{"compound": "4H-carborundum", "system": "complex of a Sc substitutional on Si and a Mg substitutional on Si, 4H polytype, charge -1, spin 1, on the hexagonal site of Si and the quasi-cubic site of Si, about C1 symmetry, nucleus: Mg with 4 C at 2.06 to 2.14 Å, part of the defect, 2.09 Å from the atom with the most spin", "method": "PBEsol on HSE06 geometries", "remark": "the ground state is unsure", "quadrupole coupling eQVzz/h of ²⁵Mg [MHz]": -11.1, "net spin on the atom (in its Voronoi cell) [electrons]": 0.066}
{"compound": "MgO", "space_group": "Fm-3m", "system": "Os on Mg's site, charge -1, spin 1/2, about D4h symmetry, nucleus: Mg with 6 O at 2.07 to 2.16 Å, 2.94 Å from the atom with the most spin, mean of 8 alike", "method": "hybrid DFT (HSE06)", "quadrupole coupling eQVzz/h of ²⁵Mg [MHz]": 2.61, "field-gradient asymmetry η": 0.40, "net spin on the atom (in its Voronoi cell) [electrons]": 0.002}
{"compound": "wurtzite aluminium nitride", "space_group": "P63mc, #186", "system": "complex of a Sc substitutional on Al and a Mg substitutional on Al, charge 0, spin 1/2, about Cs symmetry, nucleus: Mg with 4 N at 1.99 to 2.21 Å, part of the defect, 2.21 Å from the atom with the most spin", "method": "r2SCAN on HSE06 geometries", "quadrupole coupling eQVzz/h of ²⁵Mg [MHz]": 19.3, "net spin on the atom (in its Voronoi cell) [electrons]": 0.018}